DFT results

Formula	Space group	System	Theory	Remark	Result
CoNiCu4	Cm	(010) surface, 3.7 Å film	r2SCAN	-	net moment 0.46 μB/atom
Ta3Nb8	C2/m	(001) surface, 6.2 Å film	HSE12	-	calculated band gap 0.00 eV
PdCuSn2(11-20) slab	#164	film 4.1 angstroms in thickness	HSE06	doubtful	density of states within about 0.2 eV of the Fermi level 0.355 states/eV per atom
Rb4KI5	#71	-	HSE06	-	calculated widest gap near the Fermi level 4.840 eV; calculated gap between filled and empty levels 4.840 eV
Y8SnSb3Te4	R-3m	neutral Sb vacancy, 32-atom cell	HISS	-	density of states within about 0.4 eV of the Fermi level 0.338 states/eV per atom
ZrNbNiP(010) slab	#11	film 7.1 angstroms in thickness	r²SCAN+rVV10	-	density of states within about 0.2 eV of the Fermi level 0.921 states/eV per atom
NaSO2(001) slab	#13	film 14.4 angstroms in thickness	HSE06	-	work function 4.21 eV
Ca6Zn5Ga(010) slab	#65	film 22.9 angstroms in thickness	PBEsol	-	work function 3.10 eV
Rb2PtH6(110) slab	#225	film 11.9 angstroms in thickness	rVV10	doubtful: it includes the strain energy of another functional's geometry	surface energy 0.28 J/m2
Cs2Rb2OAt2	I4/mmm	(100) surface, 14.2 Å film	r2SCAN	-	electron affinity 1.56 eV
Cs2KCr3Te6	#12	-	MACE-MPA-0 (machine-learned potential)	-	energy of formation -0.54 eV/atom
Be2Zn3SSe4	I-4m2	(100) surface, 3.8 Å film	SevenNet-l3i5 (machine-learned potential)	-	surface energy 0.28 J/m2
SiTe2	C2/c	Nb substituting for Si, 1 in 12	PBEsol	-	calculated gap between filled and empty levels 0.076 eV
Ca3N2(100) slab	#12	film 12.1 angstroms in thickness	r2SCAN	-	electron affinity 1.87 eV
Nb3Se4	P63/m	(0001) surface, 8.6 Å film	MS0	-	work function 4.27 eV
Ta2WMo5N8	P3m1	-	optB88-vdW	-	density of states within about 0.4 eV of the Fermi level 0.370 states/eV per atom
CaZn4Al2(101) slab	#139	film 12.3 angstroms in thickness	optB88-vdW	doubtful	density of states within about 0.2 eV of the Fermi level 0.450 states/eV per atom
Sr4Pd5Zn3	#187	In at the Zn position (site 2 of 2), 1 of 9 replaced	PBEsol	-	substitution energy -0.06 eV
Al3BP4	#8	-	GFN1-xTB (tight binding)	-	elastic Debye temperature 525.3 K
La3IrNi2Sn3	P31m	neutral Ir-on-La antisite, 27-atom cell, from the pure elements	optB88-vdW	doubtful: it includes the strain energy of another functional's geometry	defect formation energy 3.29 eV
VAl2Cl8	#15	neutral interstitial vanadium, pure-element reservoirs, 44-atom supercell	HSE06+D3(BJ)	doubtful: it includes the strain energy of another functional's geometry	defect formation energy 4.01 eV
Hf8Ga2C3N3	P-3m1	neutral C interstitial, 48-atom cell	r2SCAN	-	largest shift of a host atom 0.124 Å
TiTa2NbC4	#123	neutral Nb on the Ti site, supercell size: 32 atoms	vdW-DF-cx	-	density of states within about 0.4 eV of the Fermi level 0.327 states/eV per atom
SrLaAgSeTe2	#63	neutral Se on the Te site, supercell size: 36 atoms	HSE06	-	calculated widest gap near the Fermi level 1.714 eV; calculated gap between filled and empty levels 1.714 eV
IrCo8	#139	-	MACE-MPA-0 (machine-learned potential)	-	shear modulus (Hill average) 112.2 GPa; Young's modulus (Hill average) 285.3 GPa; elastic constant C11 383.2 GPa; elastic constant C12 87.00 GPa; elastic constant C13 155.9 GPa; elastic constant C33 304.4 GPa
CaLaSi2	#63	-	r2SCAN	-	volume 24.9 Å³/atom
Au7CuAl2	I4/mmm	neutral Al vacancy, 30-atom cell, from the pure elements	r2SCAN	-	defect formation energy 1.47 eV
Y2SbTe	P4/mmm	Bi substituting for Sb, 1 in 8	HSE06	doubtful	density of states within about 0.4 eV of the Fermi level 0.307 states/eV per atom
FeTi2O5	#2	S at the O position (next to 2 Fe and 2 Ti), 1 of 20 replaced	AM05	-	net spin moment of the cell 0.036 μB; largest spin moment on one atom 3.543 μB
GdB4	P4/mbm	Zr substituting for Gd, 1 in 8	HSE06	-	density of states within about 0.4 eV of the Fermi level 0.099 states/eV per atom; spin polarisation near the Fermi level -6.59 %; net spin moment of the cell 49.02 μB; largest spin moment on one atom 7.031 μB
Zn2In3MnS8	#166	-	PBEsol	-	energy of formation -0.63 eV/atom
BaO3	Aea2	P substituting for O (5-fold site), 4.17% P	PBEsol	-	net spin moment of the cell 1 μB; largest spin moment on one atom 0.109 μB